Calculated properties

r2SCAN meta-GGA run on amorphous InGaZnO4 (cooled at 3 K/ps), O atom (bonded to 2 Ga and 2 Zn; 3.43 Å from the defect) at interstitial H (charge -1; as a hydroxyl; nearest metals Ga at 2.4 Å, Ga at 2.5 Å, Zn at 2.5 Å, Ga at 2.6 Å and In at 2.7 Å) (remark: not checked against measurements; a learned potential made the glass; metals trap two of the electrons, and in HSE06 such forms are almost never as stable as charge +1; includes a lasting rearrangement of the glass; without the cell's charged background, about 0.2 eV higher per unit of positive charge; with the core hole its sign may differ) finished: initial-state contribution to the O 1s binding energy shift from the average over O atoms in the defect-free film = 0.04 eV, O 1s BE shift (initial state only, same atom, defective minus pristine) = -0.11 eV